r²SCAN run on Ir4CoAl5 (space group No. 123), -1.2% (001) biaxial strain finished: strain component in the direction normal to (001) = 1.613 %
r²SCAN run on CrRh4 (space group No. 87), -2% (001) biaxial strain finished: strain component in the direction normal to (001) = 1.898 %
GGA-PBEsol run on VFe8 (space group No. 139), -0.75% (001) biaxial strain (remark: doubtful) finished: strain component in the direction normal to (001) = 0.800 %
r²SCAN run on MoPt5Cu4 (space group No. 123), +2% (001) biaxial strain finished: strain component in the direction normal to (001) = -3.177 %
GGA-PBEsol run on V5MnFe4 (space group No. 123), -1.5% (001) biaxial strain finished: strain component in the direction normal to (001) = 1.963 %
r²SCAN run on IrGa4Al (space group No. 140), -2.4% (001) biaxial strain finished: strain component in the direction normal to (001) = 1.844 %
r²SCAN run on Cd2InVAs4 (space group No. 82), +0.75% (001) biaxial strain finished: strain component in the direction normal to (001) = -1.067 %
GGA-PBEsol run on PuNTe (space group No. 129), +3% (001) biaxial strain finished: strain component in the direction normal to (001) = -3.371 %
r²SCAN run on Ba2WCuO6 (space group I4/mmm), -1% biaxial strain in the (001) plane finished: strain component in the direction normal to (001) = 1.312 %
r²SCAN run on Sc2Pd3Ag (space group No. 99), -2% (001) biaxial strain finished: strain component in the direction normal to (001) = 2.416 %
r²SCAN run on Ag2InSbSe4 (space group I-4m2), +1% biaxial strain in the (001) plane finished: strain component in the direction normal to (001) = -0.867 %
rVV10 run on NbCoSe2 (space group No. 115), +2.4% (001) biaxial strain finished: strain component in the direction normal to (001) = -2.149 %
r²SCAN run on Ti4RuFe3 (space group No. 139), -1.5% (001) biaxial strain finished: strain component in the direction normal to (001) = 0.790 %
HSE run on Rb2MgMnF6 (space group P4/mmm), +1.5% biaxial strain in the (001) plane (remark: not the ground state) finished: strain component in the direction normal to (001) = -1.066 %
r²SCAN run on V5Ru3 (space group No. 123), +2.25% (001) biaxial strain finished: strain component in the direction normal to (001) = -1.654 %
r²SCAN run on In2AlSe4 (space group No. 82), +0.75% (001) biaxial strain finished: strain component in the direction normal to (001) = -1.286 %
r²SCAN run on Sb4Ta2O11 (space group No. 2), +1.5% (001) biaxial strain finished: strain component in the direction normal to (001) = -0.827 %
r²SCAN run on VNi2Al (space group P4/mmm), -2% biaxial strain in the (001) plane finished: strain component in the direction normal to (001) = 2.851 %
r²SCAN run on LaAg2O4 (space group No. 88), +1.5% (001) biaxial strain finished: strain component in the direction normal to (001) = -1.160 %
r²SCAN run on Sc3TiPd4 (space group No. 139), -1% (001) biaxial strain finished: strain component in the direction normal to (001) = 1.310 %
r²SCAN run on ordered Ge0.5Si0.5O2 (space group No. 109), -1.5% (001) biaxial strain finished: strain component in the direction normal to (001) = 0.882 %
HSE run on ScAgCu2F8 (space group No. 82), +3.6% (001) biaxial strain finished: strain component in the direction normal to (001) = -5.249 %
GGA-PBEsol run on UPdSb2 (space group No. 129), +2% (001) biaxial strain finished: strain component in the direction normal to (001) = -2.115 %
GGA-PBEsol run on PuIn3 (space group No. 123), +0.8% (001) biaxial strain (remark: not the ground state) finished: strain component in the direction normal to (001) = -0.730 %
GGA-PBEsol run on Ti2CrN3 (space group No. 139), -1.5% (001) biaxial strain finished: strain component in the direction normal to (001) = 0.697 %
r²SCAN run on Pb2SeS (space group P4/mmm), -0.75% biaxial strain in the (001) plane finished: strain component in the direction normal to (001) = 0.178 %
GGA-PBEsol run on Ru2Co11NiZn2 (space group No. 139), +2% (001) biaxial strain finished: strain component in the direction normal to (001) = -2.417 %
GGA-PBEsol run on TaAg8 (space group No. 139), +0.8% (001) biaxial strain finished: strain component in the direction normal to (001) = -1.364 %
GGA-PBEsol run on Fe3CoMnNi (space group No. 99), +0.8% (001) biaxial strain finished: strain component in the direction normal to (001) = -1.226 %
GGA-PBEsol run on Co3NiCu2 (space group No. 99), +1% (001) biaxial strain finished: strain component in the direction normal to (001) = -1.286 %
HSE run on AgPbSeF (space group No. 129), -2% (001) biaxial strain finished: strain component in the direction normal to (001) = 2.532 %
GGA-PBEsol run on MoFe2Pt3 (space group No. 123), -1.6% (001) biaxial strain finished: strain component in the direction normal to (001) = 1.536 %